Formula; Symmetry; System; Theory; Remark; Axial ⁹¹Zr hyperfine coupling b (A∥ = a + 2b) [MHz]
monoclinic ZrO₂; P2₁/c; lanthanum–aluminum complex (La_{Zr}–Al_{Zr}), charge -1, spin 1/2, about C1 symmetry, nucleus: Zr with 7 O at 2.02 to 2.34 Å, 3.62 Å from the atom with the most spin; DD-PBE0 on HSE06 geometries; "this charge is never the stable one; the isotropic part lacks core polarization"; -0.96
ordered Hf₀.₅Zr₀.₅O₂; Pc; tungsten on the hafnium site, polar orthorhombic phase, Hf and Zr in alternate (001) planes, charge +1, spin 1/2, about C1 symmetry, nucleus: Zr with 7 O at 2.02 to 2.27 Å, 3.42 Å from the atom with the most spin; DD-PBE0 on HSE06 geometries; "hardly checked against measurements for such a metal; the isotropic part lacks core polarization"; -0.77